Calculated properties

Task: estimate the GGA-PBE result for AuIn4Sb5 in Cm.
Answer: avg. NN distance at the Au site (4 neighbors) 2.692 Å